When the elementary step B2* → 2B* on the Mo(110) surface is calculated with optB88-vdW//rev-vdW-DF2 (remark: not checked against measurements), the reaction energy at infinite separation of the adsorbed species is 0.33 eV.

We ran ωB97M-V//r2SCAN+rVV10 on the reaction O-H* + O-Ti(OiPr)3* → (O)2Ti(OiPr)2* + iPrOH (later ligand exchange; following O-H* + Ti(OiPr)4 → O-Ti(OiPr)3* + iPrOH; the grafted Ti is bonded to one O and one OH of the surface) on hydroxylated anatase TiO2(001) surface with a terminal OH density of 4.7 nm⁻² (periodic surface cell, 1.28 nm²) (remark: not checked against measurements) and found that its ΔE_rxn (separated products) is 1.49 eV, its reaction energy to the separated products at the best site found is 0.59 eV, its pre-desorption reaction energy (to adsorbed products) is 0.10 eV and its desorption energy of the gaseous product is 1.39 eV.

We ran r2SCAN+rVV10 on the reaction HfI4 → HfI3* + I* on amorphous WO3 slab with a surface OH density of 4.1 per nm², modeling the native oxide on tungsten (simulation cell cross-section 1.46 nm²) (remark: not checked against measurements; one patch of a glass that a learned potential made) and found that its reaction energy from the separated reactants to the adsorbed products is -1.25 eV.

When Al–ligand bond cleavage in Al(CH3CH(CH3)O)(C2H5)* yielding Al(C2H5)* + CH3CH(CH3)O* on the Al-terminated γ-TiAl (110) facet is calculated with optB88-vdW//rev-vdW-DF2 (remark: this method puts whole depositions too far uphill), the reaction energy at infinite separation of the adsorbed species is 0.23 eV.

We ran rev-vdW-DF2 on SiH transfer from adsorbed cyclo[CH(SiH)CHCHCHCH] to the Si-terminated PtSi(011) surface (indexed with b < a < c) to leave adsorbed Cp (remark: not checked against measurements) and found that its reaction energy at infinite separation of the adsorbed species is 0.37 eV.

We ran optB88-vdW//rev-vdW-DF2 on Ru(10-15): cyclo[CCH(O)CHCHCH]* → cyclo[CCCH(O)CHCH]* + H* (remark: not checked against measurements) and found that its reaction energy at infinite separation of the adsorbed species is -0.08 eV.

When scission of surface-bound CH2CCC into surface-bound CH2C and C2 on the Co/Si termination of CoSi(100) is calculated with r2SCAN+rVV10//rev-vdW-DF2 (remark: not checked against measurements; the slab's lower magnetic state isn't used), the reaction energy at infinite separation of the adsorbed species is 0.55 eV.

We ran r2SCAN+rVV10 on the reaction O-H* + HfCl4 → O-HfCl3* + HCl at a full inhibitor layer of (dimethylamino)trimethylsilane (bound by SiMe3(NMe2) + H* → SiC3H9* + C2H7N; 3.9 per nm²) on amorphous Ta2O5 film surface with an areal OH density of 4.7/nm² (simulation cell cross-section 1.27 nm²) (remark: not checked against measurements; one patch of a glass that a learned potential made; the slab has a lower form) and found that its ΔE_rxn (separated reactants → separated products) is 1.39 eV.

When the surface dissociation step CH3CH2CH2* + * → CH3CHCH2* + H* on Ni/Si-terminated NiSi(111) is calculated with rev-vdW-DF2 (remark: not checked against measurements), the reaction energy at infinite separation of the adsorbed species is -0.20 eV.

We ran optB88-vdW//rev-vdW-DF2 on decomposition of adsorbed CCHCHCCCO to adsorbed CCHCHCC and adsorbed CO on the Rh(211) surface (remark: not checked against measurements) and found that its reaction energy at infinite separation of the adsorbed species is -1.22 eV.

When CCCC(ads) → 2 C2(ads) on NbSi2(10-12) with Si termination is calculated with r2SCAN+rVV10//rev-vdW-DF2 (remark: not checked against measurements), the reaction energy at infinite separation of the adsorbed species is 1.05 eV.

We ran r2SCAN+rVV10//rev-vdW-DF2 on the reaction CH3OH* → CH2OH* + H* on Co/Si-terminated CoSi2(110) (remark: not checked against measurements) and found that its reaction energy at infinite separation of the adsorbed species is -0.09 eV.